Calculations on the gas-phase DI process e⁻ + MoOCl(NH2) → 2e⁻ + MoOCl⁺ + NH2 with r2SCAN-D4//ωB97X-D3(BJ) (remark: not checked against measurements; a ground state's spin is unsure) yield a thermodynamic threshold energy at 0 K of 11.99 eV.